- BaGe7As10P2 (P-1, triclinic): DFT-r2SCAN (remark: doubtful) effective mass of electrons 0.48 m0
- Ti2NbSn (P4/mmm, tetragonal), neutral point defect V_Sn, pure-element reservoirs, 32-atom supercell: DFT-HSE06 (remark: doubtful: it includes the strain energy of another functional's geometry) formation enthalpy 4.48 eV
- Ni3Fe (P4/nmm), Pd substituting for Ni (site 1 of 3), 16.7% Pd: DFT-r2SCAN unit cell dimension a 2.537 Å, mean dopant–neighbour distance over the 12 closest atoms 2.598 Å, relative change in mean atomic volume 6.122 %
- WC-type zirconium monotelluride, point defect Na_Zr, sublattice concentration 1/18: DFT-HSE06 DOS near E_F (about ±0.4 eV) 0.284 states/eV per atom
- Sc6InAl5 (Immm): mBEEF DOS near E_F (about ±0.4 eV) 0.485 states/eV per atom
- PtAuAg2 (Pmm2, orthorhombic): DFT-HSE06 DOS near E_F (about ±0.2 eV) 0.272 states/eV per atom, average Fermi velocity 10.24 10⁵ m/s
- Pd6AgBi (P4/mmm, tetragonal), neutral point defect Bi_i, pure-element reservoirs, 32-atom supercell: DFT-HSE06 (remark: doubtful: it includes the strain energy of another functional's geometry) formation enthalpy 2.88 eV
- In2S2Se (R-3m, rhombohedral), atomically thin sheet, 1-layer-thick film: r2SCAN+D3(BJ) energy of cleavage 0.30 J/m²
- chalcopyrite silver indium sulfide (I-42d, tetragonal), point defect Al_In, sublattice concentration 1/8: DFT-r2SCAN ΔE_sub -1.29 eV
- HfSnS2Te2 (P2/m), sheet, 1 layer: r2SCAN+D3(BJ) DOS near E_F (about ±0.2 eV) 0.132 states/eV per atom
- TiAg4 (I4/m), (100) surface, 12.8 Å film: DFT-HSE06 WF 4.25 eV
- V3P (I-4, tetragonal): DFT-PBEsol volume 12.5 A^3/atom
- Tl2CrFCl3 (Immm, orthorhombic): DFT-r2SCAN magnetic moment 0.57 Bohr magnetons per atom
- B11 TiAu, point defect Pd_Ti, sublattice concentration 1/16: DFT-r2SCAN ΔE_sub 0.96 eV
- IrAl6Si2 (P-62m, hexagonal), (10-10) surface plane, film thickness 11.5 Å: DFT-r2SCAN WF 3.66 eV
- Ca3MgAg2 (P4/mmm, tetragonal), (101) surface plane, film thickness 10.4 Å: DFT-HSE06 DOS near E_F (about ±0.2 eV) 0.590 states/eV per atom